First-principles data

| Compound | Symmetry | System | Theory | Remark | Result |
|---|---|---|---|---|---|
| Bi3InS6 | Cmc21 | (130) surface, ending in S over BiS, from the bulk band edges | HSE06 | - | electron affinity 3.98 eV |
| RuAsTe(001) surface | P21/c, no. 14 | Te-terminated, with As beneath, from the bulk band edges | r2SCAN | - | ionization energy 5.13 eV |
| KGdGeS4 | P21 | (10-4) surface, ending in K (out of K2Gd2) over S, half a plane of K2Gd2, Ge, 3 S, S, 3 S, Ge, KGd2 (out of K2Gd2) and Ge | r2SCAN+rVV10 | - | surface energy 0.38 J/m2 |
| L10 FeNi(100) surface | P4/mmm, no. 123 | terminated by a half-occupied layer of Ni, with Fe beneath | r2SCAN | - | tensile surface stress averaged over directions 1.3 N/m |
| Cu3AsS2.5Se1.5 | I-42m, no. 121 | random substitutional alloy | r2SCAN | - | mixing energy 7.1 meV/atom; interaction parameter 0.060 eV per shared site; density 4.99 g/cm³; volume above Vegard's law 0.0 % |
| AgAuO2 | P21/c, no. 14 | chlorine incorporated on the oxygen sublattice, assuming phase equilibrium with the bulk decomposition products | r2SCAN with HSE06 band edges | further charges may be stable | formation energy with Fermi level in mid gap 1.85 eV |
| Ge(SeO3)2 | Pa-3, no. 205 | sulfur incorporated on the oxygen sublattice | HSE06 | further charges may be stable | transition level above valence band (-1/-2) 4.89 eV; transition level below conduction band (-1/-2) 0.20 eV |
| InGaZnO4 | P2/m, no. 10 | lithium incorporated on the zinc sublattice neighboring a gallium-site vacancy, long-range-ordered alloy | PBE0 | Li_Zn–v_Ga(-3) can rearrange into a lower defect; Li_Zn–v_Ga(-4) can rearrange into a lower defect; Li_Zn–v_Ga(-4) may not be converged; Li_Zn–v_Ga can rearrange into a lower defect | transition level above valence band (-3/-4) 2.82 eV |